Calculated properties

Cs2CuInBr6 [P4/mmm] was studied in HSEsol, where its energy of formation equals -1.25 eV per atom. Within r²SCAN, Al3CrV2O12 [C2/m] is found to have an energy of formation of -2.69 eV per atom. InCuBr4 [I-4, tetragonal] was studied in GGA-PBE, where its energy of formation equals -0.65 eV per atom. Within r²SCAN, K5Sb4 [C2/m, monoclinic] is found to have an energy of formation of -0.59 eV per atom. Sr8K2O9 [R-3m, rhombohedral] was studied in r²SCAN, where its energy of formation equals -2.66 eV per atom. AuV2S4 [Imm2] was studied in r²SCAN, where its energy of formation equals -0.90 eV per atom. Mn3Na2F8 [R-3m, rhombohedral] was studied in GGA-PBE, where its energy of formation equals -2.44 eV per atom. Ga11Fe2Lu2 [I4/mmm, tetragonal] was studied in r²SCAN, where its energy of formation equals -0.24 eV per atom. Within GGA-PBE, LiCrF4 [P2/c] is found to have an energy of formation of -2.75 eV per atom. Within r²SCAN, RbNaTe [P63/mmc] is found to have an energy of formation of -1.17 eV per atom. SnCu4KSe4 [P4/mmm, tetragonal] was studied in r²SCAN, where its energy of formation equals -0.40 eV per atom. Tc2MoLi4O12 [Pnma, orthorhombic] was studied in r²SCAN, where its energy of formation equals -1.98 eV per atom. BaH3BO4 [P-1, triclinic] was studied in r2SCAN+rVV10, where its energy of formation equals -2.03 eV per atom. Cr2O3F3 [R3, rhombohedral] was studied in r2SCAN+U, where its energy of formation equals -2.20 eV per atom. Within optB86b-vdW, PdNa4S3 [Immm, orthorhombic] is found to have an energy of formation of -0.90 eV per atom. Within r²SCAN, Be2Ir5Hf [P4/mmm, tetragonal] is found to have an energy of formation of -0.68 eV per atom. Within GGA-PBE, chalcopyrite SnMgSb2 is found to have an energy of formation of -0.14 eV per atom. CaAl2Si2-type BaCd2As2 [P-3m1] was studied in r2SCAN+rVV10, where its energy of formation equals -0.80 eV per atom. Within GGA-PBE, SrO2H2 [Pnma, orthorhombic] is found to have an energy of formation of -1.84 eV per atom. As measured, SrO2H2 (Pnma) has a formation enthalpy of -959 kJ/mol (298 K). Fe4BaS7 [Cm, monoclinic] was studied in r²SCAN, where its energy of formation equals -0.84 eV per atom. IrRhYSi2 [P4/nmm, tetragonal] was studied in r²SCAN, where its energy of formation equals -1.15 eV per atom. IrLiRb2Br6 [P-3m1, trigonal] was studied in HSEsol, where its energy of formation equals -1.33 eV per atom. TaFeNi2O6 [R3, rhombohedral] was studied in r2SCAN+U, where its energy of formation equals -2.03 eV per atom. Within rev-vdW-DF2, Ta3Cs2I5Cl4 [C2/m, monoclinic] is found to have an energy of formation of -1.18 eV per atom.